Simulation summary

## Fe2RhPt (Pmmm)
r2SCAN results
field gradient Vzz (Pt): 7.95 ×10²¹ V/m²
field gradient's asymmetry (Pt): 0.55

## Sr2Pt2Au (C2/c)
r2SCAN results
field gradient Vzz (Pt): 32.3 ×10²¹ V/m²
field gradient's asymmetry (Pt): 0.80